| crystal | symmetry | functional | result |
|---|---|---|---|
| CuFeO(PO4) | Pnma | r2SCAN+U | DOS effective mass md* of the conduction band 13 m_0; Nc at 300 K 1.2e+21 per cm³; CB1–CB2 separation within the CBM spin channel 0.07 eV; effective mass of holes 5.5 m_0; mh* (DOS) 5.1 m_0; 300 K effective density of valence-band states NV 2.9e+20 per cm³ |
| CsCePo2 | R-3m | r2SCAN+rVV10 | DOS effective mass md* of the conduction band 22 m_0; Nc at 300 K 2.5e+21 per cm³; CB1–CB2 separation within the CBM spin channel 0.00 eV; mh* (DOS) 26 m_0; 300 K effective density of valence-band states NV 3.4e+21 per cm³; E(VB) − E(VB−1) in the spin channel of the valence-band maximum 0.51 eV |
| Fr2RbVF6 | R-3m, rhombohedral | r2SCAN+U | DOS effective mass md* of the conduction band 20 m_0; Nc at 300 K 2.2e+21 per cm³; CB1–CB2 separation within the CBM spin channel 1.84 eV; separation between Ec↑ and Ec↓ 1.22 eV; mh* (DOS) 30 m_0; 300 K effective density of valence-band states NV 4.2e+21 per cm³ |
| NaSrNb2O6F | I-4m2, tetragonal | r²SCAN | DOS effective mass md* of the conduction band 1.6 m_0; Nc at 300 K 4.9e+19 per cm³; E_CB2 − E_CB1 0.02 eV; effective mass of holes 1.5 m_0; mh* (DOS) 2.7 m_0; 300 K effective density of valence-band states NV 1.1e+20 per cm³ |